DFT results

Q: What does PBEsol ΔSCF on r²SCAN+rVV10 geometries give for a Cl atom (bonded to Hf of the surface; accepting an H bond from O) of reacted GeCl4 (split into Cl3Ge (on Hf and O) and Cl (on Hf)) on monoclinic HfO₂(-111) hydroxylated to 2.3 bridged and 2.3 terminal OH groups/nm² (coverage 0.76 per nm²) (remark: not checked against measurements; other products may be lower)?
A: The Cl 2p3/2 binding energy minus that of Cl bonded to Ge in gaseous GeCl₄ is -3.52 eV.